Simulation summary

compound & case & theory & remark & O-C distance at the transition state (a bond that the reaction breaks) [Å] & lower bound on the transition state's imaginary frequency [cm-1] \\
\hline
Ru (0001), bare & reaction C3H7O* → C3H6 + O* + H* at a full inhibitor layer of isopropanol (bound by iPrOH → C3H7O* + ½ H2; 3.8 per nm²), A = 1.57 nm² per cell & r²SCAN+rVV10 & the saddle may be that of another motion & 2.53 & 575 \\